SG4 predicts that SrAg2Al2 (P4/nmm) has a calculated band gap of 0.0 eV. GGA-PBEsol gives neutral antisite Sn on the Sb sublattice in La4SnSb2 (I-42d) (28-atom cell, μ_i = μ_i(pure element)) an E_form of 0.8 eV.